| Formula | Space group | Case | Method | Remark | Surface energy [J/m²] |
|---|---|---|---|---|---|
| Cu₂Pt₃(110) surface | #83 | 8.6 Å film | MACE-MPA-0 (machine-learned potential) | - | 1.92 |
| Ag₂CaGa(101̄0) surface | #166 | 5.2 Å film | r2SCAN+D3(BJ) | - | 0.90 |
| HfTiCu | P4/mmm | (101) surface, 11.7 Å film | r²SCAN | - | 2.31 |
| BPt₂(010) surface | #58 | 11.2 Å film | HSE | doubtful: it includes the strain energy of another functional's geometry | 2.09 |